At the optB88-vdW//r²SCAN+rVV10 level, the reaction Hf(OtBu)4 → Hf(OtBu)3* + OtBu* (Hf(OtBu)4 = tetrakis(tert-butoxo)hafnium) on bare C54-TiSi2(001) (1.57 nm² cell) (remark: not checked against measurements; the slab has a lower form) shows a reaction energy (from the separated reactants to the adsorbed products, with the surface annealed) of -3.46 eV.
At the HSE06-D3(BJ)//r²SCAN+rVV10 level, the reaction O-H* + O-SiHCl2* → (O)2SiHCl* + HCl (later ligand exchange; following O-H* + SiHCl3 → O-SiHCl2* + HCl; the grafted Si is bonded to one O of the surface) on hydroxylated α-Al2O3(0001), with 15.3 bridging OH per nm² (1.37 nm² cell) (remark: not checked against measurements) shows a reaction energy (to the separated products) of 0.61 eV, a reaction energy (to the adsorbed products, before desorption) of 0.27 eV and a desorption energy of the gaseous product of 0.34 eV.
According to rev-vdW-DF2, SiHCl₂(ads) → SiCl₂(ads) + H(ads) on the W(110) surface (remark: not checked against measurements) has a reaction energy (each species adsorbed separately) of -0.19 eV.
At the HSE06-D3(BJ)//r²SCAN+rVV10 with a CCSD(T) cluster correction level, the reaction SiHCl* → Si* + HCl(g) (elimination from an adsorbed fragment; the group's Cl leaves with one of its own H atoms) bridging the two atoms of one dimer (Si and Si) on otherwise H-covered Si(001)-2×1 (2.36 nm² cell) (remark: not checked against measurements) shows a reaction energy (to the adsorbed products, before desorption) of 2.29 eV.
At the optB88-vdW//rev-vdW-DF2 level, the reaction Sc(C2H5)Cp2* → Sc(C2H4)Cp2* + H* on Al/Sc-terminated Al3Sc(111) (remark: this method puts whole depositions too far uphill) shows a reaction energy (each species adsorbed separately) of -0.08 eV.
At the ωB97M-V//r²SCAN+rVV10 level, the reaction O-[C3H9Si]* + Ru(EtCp)2 → O-Ru(EtCp)* + [C3H9Si]EtCp (Ru(EtCp)2 = bis(ethylcyclopentadienyl)ruthenium) at a full inhibitor layer of (dimethylamino)trimethylsilane (bound by SiMe3(NMe2) + H* → SiC3H9* + C2H7N; 3.4 per nm²) on amorphous TiO₂ with 4.1 OH per 100 Å² of surface (supercell area of 1.46 nm²) (remark: not checked against measurements; one patch of a glass that a learned potential made) shows a reaction energy (from the separated reactants to the adsorbed products) of 2.65 eV and a reaction energy (from the separated reactants to the separated products) of 3.76 eV.
At the rev-vdW-DF2//r²SCAN+rVV10 level, the reaction Hf(OiPr)4 → C12H27HfO4* + H* (by C-H scission; Hf(OiPr)4 = tetraisopropoxohafnium) at a full inhibitor layer of acetylacetone (enol) (bound by Hacac → C5H7O2* + ½ H2; 2.7 per nm²) on bare Cu(111) surface (supercell area of 1.48 nm²) (remark: not checked against measurements; a product has no bond to the surface, and might desorb; the inhibitors move aside, over an unknown barrier) shows a reaction energy (from the separated reactants to the adsorbed products) of -1.29 eV.
At the r²SCAN+rVV10 level, the reaction [C4H7O]* + Ru(dmbd)(CO)3 → [C4H7O]Ru(dmbd)(CO)2* + CO (Ru(dmbd)(CO)3 = tricarbonyl(2,3-dimethylbutadiene)ruthenium) at a full inhibitor layer of butanal (bound by butanal → C4H7O* + ½ H2; 3.8 per nm²), less one molecule per cell, on bare Ru(0001) surface (supercell area of 1.57 nm²) (remark: not checked against measurements) shows a reaction energy (from the separated reactants to the separated products) of -0.97 eV.
At the r²SCAN+rVV10//rev-vdW-DF2 level, conversion of the ring species cyclo[CH(CH₃)CH₂CH₂CH₂CH₂]* to cyclo[C(CH₃)CH₂CH₂CH₂CH₂]* with release of H* onto Pt(111) (remark: not checked against measurements) shows a reaction energy (each species adsorbed separately) of -0.23 eV.
At the r²SCAN+rVV10 level, the reaction C (second layer) + Si (top layer) → C (top layer) + Si (second layer) (direct exchange between the top two layers; the two bonded atoms swap places directly, with no adatom or vacancy to help) on clean Si(001)-2×1, strained by −1.5% in its plane (2.29 nm² cell) (remark: not checked against measurements; a bare dimer is flat rather than buckled in some state) shows a reaction energy of -0.32 eV and a reaction energy (to the product, at the best site found) of -0.48 eV.
According to r²SCAN+rVV10//rev-vdW-DF2, the reaction Hf(HN(CH3)2)N* → HfN* + HN(CH3)2* on Hf/N-terminated HfN(100) (remark: this method puts whole depositions too far uphill; the program warned about an electronic state) has a reaction energy (each species adsorbed separately) of 0.10 eV.
According to optB88-vdW//r²SCAN+rVV10, the reaction O-H* + HfCl4 → O-HfCl3* + HCl at a full inhibitor layer of trimethoxy(propyl)silane (bound by Si(nPr)(OMe)3 + H* → SiC5H13O2* + CH4O; 1.8 per nm²) on TiN(111), with a full layer of O in the places of the next N, and H on one O in three (1.62 nm² cell) (remark: not checked against measurements; other bonds change too; the separated products may be too high) has a reaction energy (from the separated reactants to the separated products) of -0.64 eV.